r²SCAN+rVV10 predicts that the reaction Ru(tmm)(CO)3 → Ru(tmm)(CO)2* + CO (Ru(tmm)(CO)3 = tricarbonyl(trimethylenemethane)ruthenium) at a full inhibitor layer of butanoic acid (bound by nPrCOOH + OH* → C4H7O2* + H2O; 3.4 per nm²) on amorphous SiO₂ with 4.1 OH/nm² (1.45 nm² periodic slab model) (remark: an unconfirmed saddle; one patch of a glass that a learned potential made; the slab has a lower form) has a Bader charge of the reacting O atom at the transition state of -1.67 e, a Bader charge of the reacting Ru atom at the transition state of 0.85 e and a Bader charge of the reacting C atom at the transition state of 1.18 e.
r²SCAN+rVV10 predicts that the reaction triazole → C2H2N3* + H* (by N-H scission; triazole = 1,2,4-triazole) on amorphous HfO₂ with 6.7 OH/nm² (1.19 nm² periodic slab model) (remark: one patch of a glass that a learned potential made) has a Bader charge of the reacting O atom at the transition state of -1.34 e, a Bader charge of the reacting Hf atom at the transition state of 2.70 e and a Bader charge of the reacting H atom at the transition state of 0.59 e.
r²SCAN+rVV10 gives the reaction O-H* + MoO2Cl2 → O-MoO2Cl* + HCl at a full inhibitor layer of tris(dimethylamino)(methyl)silane (bound by SiMe(NMe2)3 + H* → SiC5H15N2* + C2H7N; 1.8 per nm²), less one molecule per cell, on amorphous Al₂O₃ with 7.2 OH/nm² (1.11 nm² periodic slab model) (remark: one patch of a glass that a learned potential made; other bonds change too; the slab has a lower form) a Bader charge of the reacting O atom at the transition state of -1.27 e, a Bader charge of the reacting H atom at the transition state of 0.52 e, a Bader charge of the reacting Mo atom at the transition state of 2.58 e and a Bader charge of the reacting Cl atom at the transition state of -0.61 e.
r²SCAN+rVV10 gives the reaction O-H* + MoCl5 → O-MoCl4* + HCl at a full inhibitor layer of trimethoxy(propyl)silane (bound by Si(nPr)(OMe)3 + H* → SiC5H13O2* + CH4O; 2.0 per nm²), less one molecule per cell, on amorphous TiO2 with 4.1 OH per nm² (1.46 nm² cell) (remark: one patch of a glass that a learned potential made) a Bader charge of the reacting O atom at the transition state of -1.11 e, a Bader charge of the reacting H atom at the transition state of 0.52 e, a Bader charge of the reacting Mo atom at the transition state of 2.21 e and a Bader charge of the reacting Cl atom at the transition state of -0.50 e.